Relaxed structures from a DFT study of NO adsorbed on fluorinated bixbyite In2O3(111), with 3.4 bridging F per nm²

They can include metastable forms and reference structures, such as a clean host or a free molecule. Learned potentials proposed many of the starting structures, and made any amorphous part.

A slab (F12In48NO67, net moment 1 μB), relaxed in r2SCAN+rVV10 with the first 43 atoms held:
128
Lattice="14.3236 0 0 -7.1618 12.4046 0 0 0 26" pbc="T T F"
F 4.151 0.143 5.001
F 12.12 3.526 5
F 5.206 8.733 5
F -0.077 6.39 5.285
F 1.662 9.144 5.285
F -1.592 9.274 5.285
O 3.451 6.006 5.653
O -3.689 6.41 5.653
O 0.231 12.391 5.653
O 8.844 3.03 5.839
O 5.36 3.228 5.839
O 7.274 6.145 5.839
O 10.521 0.148 5.889
O 2.026 3.216 5.889
O 8.93 9.039 5.889
In -1.907 5.341 6.19
In 3.485 8.084 6.189
In -1.586 11.382 6.19
In 3.672 1.929 6.34
In 7.034 1.99 6.258
In 10.812 2.217 6.339
In 9.079 5.097 6.258
In 5.365 5.315 6.258
In 6.994 8.256 6.339
In -0.003 8.269 6.433
In 1.715 5.209 6.535
In -3.512 8.311 6.535
In 1.789 11.287 6.535
In 0.351 2.24 6.654
In -5.401 10.977 6.654
In 5.042 11.591 6.654
O 1.878 0.639 6.799
O 12.827 1.309 6.797
O 6.772 10.455 6.797
O -0.246 4.362 7.107
O 3.502 10.012 7.106
O -3.265 10.432 7.107
O 5.278 0.785 7.202
O 11.001 4.179 7.202
O 5.2 7.438 7.201
O -1.668 7.31 7.318
O 1.661 7.307 7.317
O -0.001 10.191 7.318
O 7.318 2.264 8.346
O 5.462 4.952 8.344
O 8.729 5.215 8.364
O 3.488 2.335 8.545
O 10.537 1.869 8.554
O 7.452 8.202 8.573
O 1.936 4.867 8.709
O -3.918 8.281 8.737
O 1.97 11.636 8.701
O 0.286 2.022 8.841
O -5.56 11.139 8.832
O 5.251 11.652 8.837
In 2.057 0.867 9.149
In 12.532 1.353 9.148
In 6.879 10.188 9.14
In 5.411 1.284 9.213
In 10.493 4.066 9.217
In 5.557 7.067 9.207
In -0.004 4.134 9.303
In -3.582 10.336 9.3
In 3.572 10.326 9.298
In 8.749 1.183 9.431
In 7.16 4.143 9.397
In -2.021 7.412 9.435
In 3.823 4.213 9.467
In 1.791 6.918 9.458
In 8.898 6.981 9.528
In 0.275 10.481 9.458
O -0.284 6.238 9.801
O 1.889 9.021 9.796
O -1.603 9.537 9.79
O -1.939 3.403 9.943
O 5.179 9.043 9.932
O -3.265 12.367 9.951
O 6.872 0.036 10.124
O 3.762 6.411 10.133
O 10.865 5.972 10.152
O 5.604 3.039 10.399
O 6.975 6.048 10.437
O 8.895 3.409 10.478
O 1.658 0.969 11.298
O 12.64 0.955 11.3
O 7.178 10.483 11.282
O 9.137 0.784 11.422
O 0.227 3.915 11.533
O 3.307 4.057 11.469
O -3.899 10.163 11.498
O 3.612 10.656 11.516
O 8.994 7.312 11.641
O 1.506 6.966 11.833
O -1.743 7.656 11.834
O 0.385 10.211 11.845
In -0.301 5.992 11.987
In 2.115 9.069 11.976
In -1.757 9.712 11.971
In -1.727 3.053 12.096
In 5.344 9.442 12.088
In -3.686 12.341 12.107
In -0.001 0 12.151
In 3.463 6.033 12.324
In -3.487 6.526 12.278
In 0.147 12.362 12.316
In 10.866 0.15 12.445
In 8.945 2.706 12.438
In 8.742 9.297 12.442
In 1.878 2.905 12.457
In 5.206 3.134 12.465
In 7.077 6.394 12.51
O 3.813 8.117 12.738
O -2.052 5.076 12.76
O -1.808 11.62 12.764
O 7.017 2.041 12.888
O 5.394 5.21 12.92
O 3.644 1.828 13.036
O 10.89 2.225 13.033
O 6.903 8.403 13.038
O 8.679 4.827 13.182
F 0.034 1.869 13.335
F -5.539 11.406 13.318
F 5.504 11.496 13.328
F 2.098 4.752 13.63
F -4.003 8.207 13.63
F 1.955 11.982 13.652
N 8.615 4.996 14.526
O 7.902 5.912 14.816

A slab (F12In48NO67, net moment 1 μB), relaxed in r2SCAN+rVV10 with the first 43 atoms held:
128
Lattice="14.3236 0 0 -7.1618 12.4046 0 0 0 26" pbc="T T F"
F 4.151 0.143 5.001
F 12.12 3.526 5
F 5.206 8.733 5
F -0.077 6.39 5.285
F 1.662 9.144 5.285
F -1.592 9.274 5.285
O 3.451 6.006 5.653
O -3.689 6.41 5.653
O 0.231 12.391 5.653
O 8.844 3.03 5.839
O 5.36 3.228 5.839
O 7.274 6.145 5.839
O 10.521 0.148 5.889
O 2.026 3.216 5.889
O 8.93 9.039 5.889
In -1.907 5.341 6.19
In 3.485 8.084 6.189
In -1.586 11.382 6.19
In 3.672 1.929 6.34
In 7.034 1.99 6.258
In 10.812 2.217 6.339
In 9.079 5.097 6.258
In 5.365 5.315 6.258
In 6.994 8.256 6.339
In -0.003 8.269 6.433
In 1.715 5.209 6.535
In -3.512 8.311 6.535
In 1.789 11.287 6.535
In 0.351 2.24 6.654
In -5.401 10.977 6.654
In 5.042 11.591 6.654
O 1.878 0.639 6.799
O 12.827 1.309 6.797
O 6.772 10.455 6.797
O -0.246 4.362 7.107
O 3.502 10.012 7.106
O -3.265 10.432 7.107
O 5.278 0.785 7.202
O 11.001 4.179 7.202
O 5.2 7.438 7.201
O -1.668 7.31 7.318
O 1.661 7.307 7.317
O -0.001 10.191 7.318
O 7.313 2.247 8.329
O 5.452 4.949 8.33
O 8.725 5.217 8.333
O 10.552 1.845 8.534
O 3.481 2.344 8.534
O 7.447 8.217 8.54
O 1.937 4.876 8.706
O -3.913 8.286 8.71
O 1.967 11.643 8.708
O 0.293 2.019 8.831
O -5.562 11.137 8.832
O 5.259 11.649 8.832
In 2.061 0.868 9.149
In 12.537 1.351 9.145
In 5.421 1.289 9.208
In 10.497 4.056 9.211
In 5.566 7.066 9.208
In 6.878 10.184 9.15
In 0.004 4.137 9.307
In -3.581 10.332 9.311
In 3.571 10.337 9.311
In 7.164 4.137 9.367
In 8.757 1.204 9.464
In 3.827 4.218 9.463
In 1.784 6.922 9.469
In 8.899 6.984 9.482
In -2.066 7.393 9.474
In 0.268 10.486 9.473
O -0.298 6.251 9.789
O 1.891 9.025 9.789
O -1.606 9.523 9.797
O -1.924 3.394 9.924
O 5.177 9.041 9.928
O -3.26 12.376 9.925
O 6.876 0.044 10.126
O 10.842 5.933 10.147
O 3.763 6.424 10.126
O 5.602 3.045 10.379
O 8.888 3.328 10.379
O 6.999 6.036 10.382
O 1.661 0.968 11.292
O 12.648 0.954 11.289
O 7.157 10.483 11.295
O 9.121 0.846 11.466
O 0.267 3.923 11.498
O 3.336 4.079 11.465
O 9.034 7.481 11.49
O -3.895 10.225 11.5
O 3.622 10.662 11.516
O 1.49 6.968 11.821
O 0.37 10.206 11.829
O -1.878 7.619 11.858
In -0.342 6.022 11.969
In 2.104 9.085 11.975
In -1.78 9.686 11.983
In -1.695 3.037 12.084
In 5.352 9.398 12.095
In -3.663 12.351 12.092
In 14.319 0.002 12.158
In 7.328 0.006 12.321
In 3.502 6.048 12.32
In 10.647 6.356 12.35
In 10.836 0.182 12.445
In 1.902 2.921 12.434
In 8.726 9.318 12.441
In 8.957 2.954 12.457
In 5.242 3.164 12.459
In 7.275 6.283 12.464
O -1.998 5.023 12.741
O -1.781 11.623 12.75
O 3.782 8.128 12.752
O 7.052 2.111 12.876
O 8.952 5.048 12.883
O 5.46 5.236 12.879
O 3.668 1.841 13.004
O 10.893 2.258 13.009
O 6.905 8.306 12.999
F 0.045 1.889 13.318
F -5.568 11.429 13.322
F 5.494 11.521 13.325
F 2.162 4.75 13.633
F 1.952 11.914 13.641
F -4.171 8.287 13.667
N -3.031 6.05 14.838
O 10.819 5.295 15.549

A slab (F12In48NO67, net moment 1 μB), relaxed in r2SCAN+rVV10 with the first 43 atoms held:
128
Lattice="14.3236 0 0 -7.1618 12.4046 0 0 0 26" pbc="T T F"
F 4.151 0.143 5.001
F 12.12 3.526 5
F 5.206 8.733 5
F -0.077 6.39 5.285
F 1.662 9.144 5.285
F -1.592 9.274 5.285
O 3.451 6.006 5.653
O -3.689 6.41 5.653
O 0.231 12.391 5.653
O 8.844 3.03 5.839
O 5.36 3.228 5.839
O 7.274 6.145 5.839
O 10.521 0.148 5.889
O 2.026 3.216 5.889
O 8.93 9.039 5.889
In -1.907 5.341 6.19
In 3.485 8.084 6.189
In -1.586 11.382 6.19
In 3.672 1.929 6.34
In 7.034 1.99 6.258
In 10.812 2.217 6.339
In 9.079 5.097 6.258
In 5.365 5.315 6.258
In 6.994 8.256 6.339
In -0.003 8.269 6.433
In 1.715 5.209 6.535
In -3.512 8.311 6.535
In 1.789 11.287 6.535
In 0.351 2.24 6.654
In -5.401 10.977 6.654
In 5.042 11.591 6.654
O 1.878 0.639 6.799
O 12.827 1.309 6.797
O 6.772 10.455 6.797
O -0.246 4.362 7.107
O 3.502 10.012 7.106
O -3.265 10.432 7.107
O 5.278 0.785 7.202
O 11.001 4.179 7.202
O 5.2 7.438 7.201
O -1.668 7.31 7.318
O 1.661 7.307 7.317
O -0.001 10.191 7.318
O 5.436 4.926 8.337
O 8.709 5.175 8.342
O 7.301 2.241 8.354
O 7.473 8.198 8.528
O 10.542 1.833 8.57
O 3.462 2.364 8.567
O -3.899 8.276 8.708
O 1.961 11.628 8.738
O 0.3 2.05 8.843
O 1.929 4.898 8.752
O -5.555 11.117 8.823
O 5.266 11.645 8.828
In 2.05 0.84 9.095
In 12.55 1.347 9.146
In 6.883 10.178 9.128
In 5.379 1.324 9.192
In 10.48 4.025 9.209
In 5.636 7.051 9.17
In -0.018 4.182 9.333
In -3.568 10.319 9.3
In 3.573 10.29 9.295
In 7.145 4.112 9.38
In 1.802 6.969 9.442
In 8.754 1.182 9.525
In 3.802 4.232 9.531
In 8.924 6.961 9.451
In -2.055 7.382 9.481
In 0.273 10.476 9.484
O -1.599 9.519 9.806
O -1.923 3.4 9.934
O -0.258 6.298 9.91
O 5.207 9.007 9.909
O -3.27 12.366 9.924
O 1.889 9.013 9.964
O 6.837 0.09 10.08
O 10.835 5.911 10.117
O 3.813 6.428 10.069
O 5.51 3.081 10.425
O 8.873 3.267 10.417
O 6.989 5.997 10.404
O 1.624 0.902 11.224
O 12.658 0.977 11.31
O 7.191 10.466 11.277
O 3.751 10.741 11.4
O 9.016 7.452 11.461
O -3.898 10.173 11.496
O 9.032 0.765 11.623
O 0.237 3.947 11.587
O 3.274 4.227 11.697
F 1.681 6.599 11.699
O -1.934 7.614 11.833
O 0.314 10.372 11.775
In -1.772 9.668 11.994
In -1.749 3.058 12.096
In -0.422 6.072 12.115
In 5.397 9.429 12.056
In -3.723 12.292 12.075
In 7.098 0.096 12.215
In 1.845 2.778 12.25
In 3.829 6.24 12.178
In 2.144 9.519 12.243
In 7.139 12.371 12.163
In 10.62 6.32 12.325
In 10.881 0.172 12.448
In 8.74 9.278 12.438
In 8.937 2.934 12.504
In 5.188 3.191 12.511
In 7.346 6.288 12.47
O 3.743 8.24 12.707
O -2.111 5.009 12.751
O -1.875 11.604 12.799
O 3.608 1.825 12.937
O 6.983 2.14 12.908
O 8.963 5.019 12.907
O 5.535 5.26 12.94
O 10.868 2.216 13.033
O 6.905 8.297 12.995
F 0.125 1.819 13.333
F -5.54 11.416 13.31
F 5.537 11.475 13.337
O 0.661 8.165 13.487
F 2.45 11.225 13.622
F -4.195 8.117 13.659
O 0.562 6.167 14.139
N 1.021 7.312 14.348

A slab (F12In48NO67, net moment 1 μB), relaxed in r2SCAN+rVV10 with the first 43 atoms held:
128
Lattice="14.3236 0 0 -7.1618 12.4046 0 0 0 26" pbc="T T F"
F 4.151 0.143 5.001
F 12.12 3.526 5
F 5.206 8.733 5
F -0.077 6.39 5.285
F 1.662 9.144 5.285
F -1.592 9.274 5.285
O 3.451 6.006 5.653
O -3.689 6.41 5.653
O 0.231 12.391 5.653
O 8.844 3.03 5.839
O 5.36 3.228 5.839
O 7.274 6.145 5.839
O 10.521 0.148 5.889
O 2.026 3.216 5.889
O 8.93 9.039 5.889
In -1.907 5.341 6.19
In 3.485 8.084 6.189
In -1.586 11.382 6.19
In 3.672 1.929 6.34
In 7.034 1.99 6.258
In 10.812 2.217 6.339
In 9.079 5.097 6.258
In 5.365 5.315 6.258
In 6.994 8.256 6.339
In -0.003 8.269 6.433
In 1.715 5.209 6.535
In -3.512 8.311 6.535
In 1.789 11.287 6.535
In 0.351 2.24 6.654
In -5.401 10.977 6.654
In 5.042 11.591 6.654
O 1.878 0.639 6.799
O 12.827 1.309 6.797
O 6.772 10.455 6.797
O -0.246 4.362 7.107
O 3.502 10.012 7.106
O -3.265 10.432 7.107
O 5.278 0.785 7.202
O 11.001 4.179 7.202
O 5.2 7.438 7.201
O -1.668 7.31 7.318
O 1.661 7.307 7.317
O -0.001 10.191 7.318
O 7.286 2.272 8.342
O 8.707 5.231 8.337
O 5.449 4.958 8.354
O 10.522 1.831 8.528
O 3.476 2.355 8.571
O 7.476 8.221 8.567
O 1.924 4.889 8.738
O 1.951 11.64 8.708
O 0.286 2.018 8.829
O -3.888 8.281 8.752
O -5.54 11.116 8.842
O 5.24 11.654 8.823
In 2.05 0.858 9.145
In 12.532 1.351 9.128
In 6.86 10.206 9.094
In 5.404 1.313 9.209
In 10.447 3.995 9.17
In 5.616 7.081 9.191
In -0.041 4.162 9.295
In -3.535 10.326 9.332
In 3.555 10.332 9.3
In 7.147 4.157 9.38
In -2.03 7.356 9.443
In 8.725 1.192 9.451
In 3.805 4.229 9.525
In 1.77 6.927 9.483
In 8.923 6.993 9.531
In 0.255 10.49 9.48
O 1.878 9.026 9.806
O 12.355 3.388 9.909
O 5.179 9.05 9.923
O -1.582 9.476 9.91
O -3.259 12.367 9.933
O -0.304 6.258 9.964
O 6.86 0.062 10.117
O 10.819 5.885 10.069
O 3.817 6.436 10.079
O 5.551 3.084 10.416
O 8.857 3.35 10.405
O 7.072 6.089 10.424
O 7.128 10.544 11.223
O 12.626 0.94 11.277
O 1.675 0.95 11.309
O 0.261 3.782 11.4
O 9.105 0.867 11.461
O 3.593 10.69 11.495
O 3.304 4.197 11.623
O -3.865 10.223 11.587
O 9.183 7.453 11.697
F -2.29 7.645 11.699
O 1.66 6.944 11.775
O 0.395 10.269 11.833
In 2.093 9.102 11.993
In -1.698 3.012 12.056
In 5.341 9.48 12.074
In -1.696 9.731 12.115
In -3.643 12.387 12.095
In 14.302 0.033 12.162
In 0.006 5.785 12.242
In 10.648 5.965 12.178
In 3.692 6.206 12.215
In 8.642 9.415 12.25
In 7.322 0.044 12.324
In 10.823 0.192 12.438
In 1.867 2.892 12.448
In 8.931 2.895 12.47
In 5.231 3.195 12.504
In 7.329 6.313 12.511
O -1.901 5.04 12.707
O 3.822 8.224 12.799
O -1.772 11.726 12.75
O 7.023 2.13 12.907
O 8.946 4.978 12.94
O 5.52 5.283 12.908
O 6.935 8.364 12.936
O 3.643 1.881 13.032
O 10.892 2.272 12.995
F 0.004 1.868 13.336
F -5.652 11.383 13.332
F 5.492 11.491 13.309
O -0.428 7.745 13.491
F 1.331 4.667 13.622
F 1.96 11.975 13.659
O -2.109 8.83 14.137
N -1.347 7.86 14.349

A slab (F12In48NO67, net moment 1 μB), relaxed in r2SCAN+rVV10 with the first 43 atoms held:
128
Lattice="14.3236 0 0 -7.1618 12.4046 0 0 0 26" pbc="T T F"
F 4.151 0.143 5.001
F 12.12 3.526 5
F 5.206 8.733 5
F -0.077 6.39 5.285
F 1.662 9.144 5.285
F -1.592 9.274 5.285
O 3.451 6.006 5.653
O -3.689 6.41 5.653
O 0.231 12.391 5.653
O 8.844 3.03 5.839
O 5.36 3.228 5.839
O 7.274 6.145 5.839
O 10.521 0.148 5.889
O 2.026 3.216 5.889
O 8.93 9.039 5.889
In -1.907 5.341 6.19
In 3.485 8.084 6.189
In -1.586 11.382 6.19
In 3.672 1.929 6.34
In 7.034 1.99 6.258
In 10.812 2.217 6.339
In 9.079 5.097 6.258
In 5.365 5.315 6.258
In 6.994 8.256 6.339
In -0.003 8.269 6.433
In 1.715 5.209 6.535
In -3.512 8.311 6.535
In 1.789 11.287 6.535
In 0.351 2.24 6.654
In -5.401 10.977 6.654
In 5.042 11.591 6.654
O 1.878 0.639 6.799
O 12.827 1.309 6.797
O 6.772 10.455 6.797
O -0.246 4.362 7.107
O 3.502 10.012 7.106
O -3.265 10.432 7.107
O 5.278 0.785 7.202
O 11.001 4.179 7.202
O 5.2 7.438 7.201
O -1.668 7.31 7.318
O 1.661 7.307 7.317
O -0.001 10.191 7.318
O 7.311 2.249 8.328
O 5.446 4.947 8.329
O 8.716 5.21 8.327
O 10.554 1.845 8.534
O 3.479 2.339 8.536
O 7.444 8.218 8.534
O 1.934 4.873 8.707
O -3.912 8.291 8.709
O 1.972 11.645 8.706
O 0.293 2.021 8.834
O -5.56 11.135 8.835
O 5.261 11.65 8.833
In 2.06 0.866 9.153
In 5.419 1.287 9.208
In 12.538 1.352 9.153
In 10.494 4.05 9.207
In 5.561 7.065 9.208
In 6.879 10.184 9.152
In 0 4.138 9.312
In -3.579 10.331 9.318
In 3.573 10.337 9.311
In 7.158 4.135 9.368
In 8.757 1.206 9.461
In 3.822 4.215 9.464
In 1.781 6.921 9.47
In 8.896 6.983 9.461
In -2.064 7.399 9.474
In 0.273 10.491 9.471
O -0.297 6.249 9.785
O 1.893 9.024 9.787
O -1.603 9.536 9.792
O -1.927 3.396 9.931
O 5.179 9.04 9.93
O -3.262 12.371 9.93
O 6.881 0.05 10.12
O 10.836 5.931 10.121
O 3.758 6.424 10.127
O 5.597 3.042 10.38
O 8.885 3.329 10.378
O 6.993 6.034 10.379
O 1.664 0.965 11.298
O 12.652 0.959 11.297
O 7.162 10.48 11.295
O 9.127 0.85 11.462
O 0.254 3.932 11.517
O 3.328 4.077 11.464
O 9.025 7.485 11.461
O -3.882 10.214 11.533
O 3.626 10.662 11.516
O 1.482 6.971 11.827
O -1.887 7.623 11.812
O 0.383 10.216 11.825
In -0.36 6.034 11.97
In 2.11 9.084 11.972
In -1.75 9.694 11.985
In -1.706 3.059 12.099
In 5.359 9.399 12.097
In -3.659 12.355 12.098
In 14.321 0 12.163
In 7.334 0.021 12.315
In 3.498 6.047 12.321
In 10.639 6.337 12.31
In 10.84 0.184 12.443
In 1.896 2.924 12.444
In 8.735 9.3 12.44
In 8.961 2.959 12.458
In 5.238 3.166 12.461
In 7.276 6.284 12.459
O 3.789 8.127 12.748
O -1.769 11.65 12.734
O -2.026 5.053 12.751
O 7.056 2.123 12.875
O 8.958 5.054 12.871
O 5.461 5.238 12.874
O 3.664 1.846 13.012
O 10.892 2.258 13.008
O 6.915 8.306 13.005
F 0.055 1.885 13.325
F -5.571 11.408 13.33
F 5.497 11.513 13.325
F 2.178 4.752 13.641
F 1.955 11.925 13.642
F -4.186 8.107 13.669
O -1.647 9.144 14.578
N -2.517 9.54 15.216

A slab (F12In48O66), relaxed in r2SCAN+rVV10 with the first 43 atoms held:
126
Lattice="14.3236 0 0 -7.1618 12.4046 0 0 0 26" pbc="T T F"
F 4.151 0.143 5.001
F 12.12 3.526 5
F 5.206 8.733 5
F -0.077 6.39 5.285
F 1.662 9.144 5.285
F -1.592 9.274 5.285
O 3.451 6.006 5.653
O -3.689 6.41 5.653
O 0.231 12.391 5.653
O 8.844 3.03 5.839
O 5.36 3.228 5.839
O 7.274 6.145 5.839
O 10.521 0.148 5.889
O 2.026 3.216 5.889
O 8.93 9.039 5.889
In -1.907 5.341 6.19
In 3.485 8.084 6.189
In -1.586 11.382 6.19
In 3.672 1.929 6.34
In 7.034 1.99 6.258
In 10.812 2.217 6.339
In 9.079 5.097 6.258
In 5.365 5.315 6.258
In 6.994 8.256 6.339
In -0.003 8.269 6.433
In 1.715 5.209 6.535
In -3.512 8.311 6.535
In 1.789 11.287 6.535
In 0.351 2.24 6.654
In -5.401 10.977 6.654
In 5.042 11.591 6.654
O 1.878 0.639 6.799
O 12.827 1.309 6.797
O 6.772 10.455 6.797
O -0.246 4.362 7.107
O 3.502 10.012 7.106
O -3.265 10.432 7.107
O 5.278 0.785 7.202
O 11.001 4.179 7.202
O 5.2 7.438 7.201
O -1.668 7.31 7.318
O 1.661 7.307 7.317
O -0.001 10.191 7.318
O 7.323 2.255 8.325
O 5.419 4.959 8.343
O 8.714 5.197 8.34
O 10.532 1.824 8.543
O 3.466 2.354 8.532
O 7.459 8.2 8.529
O 1.937 4.899 8.695
O -3.876 8.277 8.718
O 1.961 11.637 8.723
O 0.291 2.032 8.814
O -5.56 11.131 8.825
O 5.268 11.645 8.815
In 12.54 1.352 9.135
In 6.886 10.177 9.143
In 2.043 0.867 9.155
In 5.38 1.319 9.186
In 10.475 4.037 9.203
In 5.562 7.045 9.213
In -0.009 4.166 9.312
In -3.579 10.328 9.318
In 3.575 10.311 9.287
In 7.155 4.122 9.371
In 1.814 6.992 9.402
In 8.754 1.192 9.515
In 3.802 4.22 9.477
In 8.924 6.982 9.461
In 0.269 10.491 9.488
In -2.007 7.382 9.552
O -1.596 9.536 9.801
O -1.952 3.4 9.882
O 1.882 9.039 9.91
O 5.193 9.009 9.89
O -3.275 12.383 9.935
O -0.141 6.307 9.993
O 6.85 0.097 10.058
O 10.86 5.915 10.118
O 3.696 6.449 10.185
O 5.608 3.038 10.389
O 8.882 3.272 10.4
O 6.979 6.01 10.387
O 1.638 0.984 11.281
O 12.638 0.968 11.275
O 7.16 10.482 11.284
O 0.182 3.806 11.407
O 3.756 10.731 11.383
O 3.4 4.073 11.487
O 9.021 7.446 11.469
O -3.916 10.209 11.496
O 9.04 0.77 11.608
O -1.917 7.619 11.835
O 0.306 10.418 11.79
In 5.366 9.379 12.05
In -1.789 9.679 11.991
In -1.74 3.056 12.063
In -3.76 12.381 12.11
In -0.01 0.02 12.154
In 7.092 0.115 12.201
In -0.162 5.926 12.218
In 2.134 9.498 12.178
In -3.64 6.342 12.322
In 10.888 0.168 12.435
In 3.517 6.086 12.382
F 0.861 7.786 12.441
In 8.732 9.286 12.423
In 8.941 2.945 12.487
In 1.844 3.064 12.452
In 5.187 3.192 12.466
In 7.298 6.272 12.461
O 3.701 8.187 12.659
O -1.989 5.037 12.765
O -1.901 11.642 12.767
O 6.995 2.15 12.9
O 8.975 5.035 12.875
O 5.459 5.266 12.921
O 3.579 1.898 13.043
O 10.872 2.233 13.002
O 6.902 8.294 12.982
O 1.679 5.261 13.104
F 0.032 1.897 13.325
F -5.564 11.424 13.312
F 5.53 11.534 13.323
F 2.46 11.204 13.595
F -4.186 8.147 13.652
